Simulation summary

According to GGA-PBEsol, Ba2CP2Br2 (C2/m, no. 12) has a formation energy from the elements of -1.14 eV/atom.

According to r2SCAN meta-GGA, the strontium silver gallium germanide SrAg2GaGe (I4mm, no. 107) (remark: doubtful: it includes the strain energy of another functional's geometry) has a formation energy from the elements of -0.36 eV/atom.

At the r2SCAN meta-GGA level, the silver cadmium aluminum oxide AgCd2AlO4 (I-42m, no. 121) shows a formation energy from the elements of -1.63 eV/atom.

At the GGA-PBEsol level, GaInB3Sb5 (Cm, no. 8) shows a formation energy from the elements of 0.32 eV/atom.

At the HSE06 hybrid DFT level, the palladium telluride Pd4Te (P-42_1c, no. 114) shows a formation energy from the elements of -0.40 eV/atom.

At the MS-B86bl level, intermetallic LaGd5PtMg2 (Amm2, no. 38) (remark: doubtful: it includes the strain energy of another functional's geometry) shows a formation energy from the elements of -0.27 eV/atom.

At the r2SCAN+D3(BJ) level, a 2D sheet of zirconium vanadium telluride Zr2VTe6 (C2/m, no. 12) (1 layer) shows a formation energy from the elements of -0.72 eV/atom.

According to r2SCAN meta-GGA, intermetallic NiPtBi2 (P-3m1, no. 164) has a formation energy from the elements of -0.13 eV/atom.

According to r2SCAN meta-GGA, Nb3CN2 (P-62m) has a formation energy from the elements of -1.04 eV/atom.

At the r2SCAN meta-GGA level, CoPt2Ni9 (P-3m1) shows a formation energy from the elements of -0.06 eV/atom.

At the PET-OMAD-S (machine-learned potential) level, the niobium tungsten selenide NbW2Se6 (Cm, no. 8) (remark: doubtful: it includes the strain energy of another functional's geometry) shows a formation energy from the elements of -0.70 eV/atom.

At the r2SCAN meta-GGA level, Al3Cu2CoZrHf2 (Amm2, no. 38) shows a formation energy from the elements of -0.50 eV/atom.

According to GGA-PBEsol, Co4TaHf2Ge2Si2 (Imm2, no. 44) has a formation energy from the elements of -0.73 eV/atom.

At the HSE06 hybrid DFT level, GaTa4TeSe3S4 (R3m, no. 160) shows a formation energy from the elements of -0.98 eV/atom.

At the DFT-LDA level, Mg2Pd3Zn (P4/mmm) (remark: doubtful: it includes the strain energy of another functional's geometry) shows a formation energy from the elements of -0.69 eV/atom.

At the BEEF-vdW level, intermetallic InSn5 (Cmmm, no. 65) shows a formation energy from the elements of 0.06 eV/atom.

According to GGA-PBEsol, the rubidium silver oxide RbAgO2 (C2/c, no. 15) has a formation energy from the elements of -0.71 eV/atom.

According to r2SCAN meta-GGA, Ni5Ru3Si12 (C222) has a formation energy from the elements of -0.22 eV/atom.

At the WC level, VCoSrBaO6 (F-43m, no. 216) shows a formation energy from the elements of -2.32 eV/atom.

According to r2SCAN meta-GGA, La6As2SbBiP2 (C2/m, no. 12) has a formation energy from the elements of -1.65 eV/atom.

At the r2SCAN+SOC level, MgZrSb (I4/mmm) (remark: doubtful: it includes the strain energy of another functional's geometry) shows a formation energy from the elements of -0.59 eV/atom.

At the GGA-PBEsol level, Ga3AlIn2N2As4 (P1, no. 1) shows a formation energy from the elements of -0.20 eV/atom.

According to HSE06 hybrid DFT, a sheet of PdTa2Te6 (C2/m) (1 layer) (remark: doubtful: it includes the strain energy of another functional's geometry) has a formation energy from the elements of -0.47 eV/atom.

At the DFT-LDA level, the lanthanum yttrium bismuth telluride LaYBiTe (R3m, no. 160) (remark: doubtful: it includes the strain energy of another functional's geometry) shows a formation energy from the elements of -1.31 eV/atom.